Simulation summary

Within PET-OMat-S (machine-learned potential), AlGa3N3As (P3m1) ([1-100], [11-20] shear strain component = +2.4%) is found to have a lowest Γ-point phonon frequency excluding acoustic modes (imaginary reported as negative) of 65.62 cm-1.
Within rVV10, Mo3S3Se2Te (P3m1) (uniaxial [1-100] strain of +1.6%) is found to have a lowest Γ-point phonon frequency excluding acoustic modes (imaginary reported as negative) of 19.73 cm-1.